DFT results

DD-r2SCANH predicts that Al5Si18C20PN4 (#6) has a calculated bandgap energy of 3.07 eV.
DFT-r2SCAN gives a (131) slab of Li2SrSiO4 (#40) (remark: perhaps lowered by a distortion) a surface energy of 1.06 J m-2.
DFT-r2SCAN gives Ca2Al2SiO7 (#4) a magnetic moment per atom of 0.00 μB/atom.
DFT-r2SCAN predicts that a neutral Mg vacancy in Mg2Ir5AlB2 (P4/mbm) has a net magnetic moment of the vacancy supercell relative to the pristine supercell of 0.00 Bohr magnetons.
r2SCAN+rVV10 gives TlS2 (I4/mcm) a Wulff-shape surface energy Σγ_hkl A_hkl/ΣA_hkl of 0.35 J m-2, an ECS flatness of 1.15, an elongation of the crystal's equilibrium form of 1, a sphericity Ψ of the equilibrium particle shape of 0.95 and a formation energy of a 5 nm nanoparticle of -0.138 eV atom⁻¹.
DFT-r2SCAN predicts that Lu16Pt7Ge8 (#6) has a heat of formation of -1.11 eV atom⁻¹.
r2SCAN+rVV10 predicts that a (01-11) slab of BaLa2O2N (#164) has a surface energy of 0.92 J m-2.
DFT-r2SCAN gives Mg31Zn8GeO40 (#83) a B0 of 170 GPa.
r2SCANh gives MgCdSi2P4 (#82) a heat of formation of -0.42 eV atom⁻¹.
r2SCAN+rVV10 predicts that Rb3Hf2I7 (C2/c) has a shear modulus G of 9 GPa and a Young's modulus of 23 GPa.
DFT-HSE06 predicts that Y7IrO12 (#148) has a calculated Eg^dir of 4.06 eV, a calculated electronic band gap Eg with SOC included of 3.80 eV, a ρ_calc of 5.91 g/cm3 and a formation energy with respect to competing phases of 3 meV/atom.
DFT-r2SCAN predicts that Li2GeSe3 (#36) has a B0 of 30 GPa.